First-principles data

## N_O defect in a-Ga-Zn-O (Ga/Zn = 1/5), O site with d(O–Ga) = 1.87 Å and d(O–Zn) = 2.02, 2.03, 2.12 Å in the defect-free cell, εF at CBM, μ = ½E(N2) and ½E(O2)
DD-PBE0 results
remark: a learned potential made the glass; not checked against measurements, and a related check on crystals missed; one site in one model
formation energy at charge +1: 6.59 eV
formation energy at charge -1: 3.29 eV

## HCOO_ad on the rhodium (111) facet already bearing Cp ligands at a surface density of 1.9 nm⁻², in-plane cell area 1.57 nm²
optB88-vdW//rev-vdW-DF2 results
remark: the same calculation in rev-vdW-DF2 missed its lab check on clean surfaces
formation energy referenced to gas-phase H2O, CH4 and H2: 0.84 eV

## a-In-Ga-O (In:Ga = 2:1) containing an F_i defect, site mean, EF set to the CBM, μ = ½E(F2)
HISS results
remark: a learned potential made the glass; not checked against measurements
formation energy at charge -1: -3.49 eV

## interstitial Cl in amorphous In-Ga-Zn oxide (In:Ga:Zn = 1:1:2), at a site where it rests at charge -1 as a chloride ion, with Cl bonded to Zn at 2.31 Å, Zn at 2.62 Å, Fermi level at the conduction band minimum, against ½Cl2
HSE06 results
remark: a learned potential made the glass; not checked against measurements; one site in one model
formation energy at charge -1: -0.95 eV

## AlCpI adsorbed on Al-terminated θ-CuAl2(001)
RPBE//rev-vdW-DF2 results
remark: the same calculation in rev-vdW-DF2 missed its lab check
reaction energy to form it from solid aluminum and gaseous CH4, HI and H2: 5.01 eV

## Al(CH3CH(CH2)CH3)(Me-amd) adsorbed on Al/Ni-terminated NiAl(110), Me-amd: N,N'-dimethylacetamidinate
RPBE//rev-vdW-DF2 results
remark: the same calculation in rev-vdW-DF2 missed its lab check
reaction energy to form it from solid aluminum and gaseous CH4, NH3 and H2: 7.23 eV

## CH3C(CH2)CH2 on Mo(110)
optB88-vdW//rev-vdW-DF2 results
remark: the same calculation in rev-vdW-DF2 missed its lab check
formation energy ΔEf with respect to gaseous CH4 and H2: 1.63 eV

## nitrogen incorporated in place of oxygen in the amorphous Ga2O3 network, relative to half a molecule each of N2 and O2, electron chemical potential at the CBM, O site originally bonded to Ga at 1.82, 1.84 and 1.89 Å
HISS results
remark: a learned potential made the glass; not checked against measurements, and a related check on crystals missed; a single hole may be bound too weakly; one site in one model
formation energy at charge 0: 4.77 eV

## Ru(CH3CH) adsorbed on Ru(0001)
optB88-vdW//rev-vdW-DF2 results
remark: the same calculation in rev-vdW-DF2 missed its lab check
formation energy with Ru(s), CH4(g) and H2(g) as reference states: 2.38 eV

## H_O (one H on an O site) in amorphous In-Ga-Zn oxide with In:Ga:Zn = 5:1:3, mean over sites, EF = Ec, versus ½O2 and ½H2
HISS results
remark: a learned potential made the glass; not checked against measurements; some of its traps are shallow in r2SCAN, and may ionise in a larger cell
formation energy at charge -1: 4.95 eV

## Al(EtCp)(CH3) adsorbed on Al/Co-terminated CoAl(110)
optB88-vdW//rev-vdW-DF2 results
remark: the same calculation in rev-vdW-DF2 missed its lab check
formation energy with Al(s), CH4(g) and H2(g) as reference states: 4.70 eV

## CH3N(C)CH2CN(CH)CH3 on Co(0001)
rev-vdW-DF2 results
remark: this method missed its lab check
formation energy referenced to gas-phase CH4, NH3 and H2: 6.68 eV

## V_O defect in the interface region of a-HfO2 on a-In3GaZn2O8, 6.4 Å deep in a-In3GaZn2O8 from interface 1, bonded to 1 Ga, 2 In and 1 Zn, for EF at the valence band edge of a-In3GaZn2O8 and O2 molecules as the reservoir
HSE06 results
remark: one site in one model; not checked against measurements
formation energy of the defect with charge q = 0: 3.45 eV

## atomic O adsorbed on Ru/Si-terminated CsCl-type RuSi(110) precovered with 13.4 O per nm², in-plane cell area 0.97 nm²
optB88-vdW//rev-vdW-DF2 results
remark: the same calculation in rev-vdW-DF2 missed its lab check on clean surfaces; the surface itself rearranges; the layer rearranges into a lower form than its reference; may include a further rebuilding of the surface
formation energy ΔEf with respect to gaseous H2O and H2: -0.52 eV
adsorption energy relative to that on the clean surface (positive = destabilized): -0.19 eV

## H_i near the a-HfO2/a-SiO2 interface, d = 2.1 Å into a-SiO2 from interface 1, configuration 1 O at q = +1 and 1 Hf + 1 Si at q = -1, EF − EV(a-HfO2) = 0, H2-molecule chemical potential
HISS results
remark: one site in one model; not converged with the cell's size; its depth differs with its charge; not checked against measurements
formation energy of the defect with charge q = -1: 4.99 eV

## amorphous InGaZnO4 containing an Cl_i defect, at a site where it rests at charge -1 as a chloride ion, with Cl bonded to Zn at 2.35 Å, Ga at 2.58 Å, In at 2.93 Å, In at 2.98 Å, Fermi level at the conduction band minimum, against ½Cl2
DD-PBE0 results
remark: a learned potential made the glass; not checked against measurements; one site in one model
formation energy at charge -1: -0.75 eV